DFT results

When F substituting for O (4-fold site) in Zr3SiO8 (space group I-42m) (1 in 32) is calculated with r²SCAN+rVV10, the ΔE_sub is 1.86 eV.
We ran PBEsol+DMFT on a sulfur dopant on an oxygen site (site 4 of 4) in Cs2V5O13 (space group #107) (1 of 26 replaced) and found that its largest local d moment surviving at long times in the paramagnet is 0.890 μB and its largest instantaneous d-shell magnetic moment is 1.623 μB.
When Ti3SiC (space group Pnma) is calculated with PBEsol, the minimum optical phonon frequency ω_min at the Γ point (imaginary modes negative) is 125.9 1/cm.
We ran TM on ScCr2AlS6 (space group #146) and found that its maximum site-projected spin moment is 2.900 μB.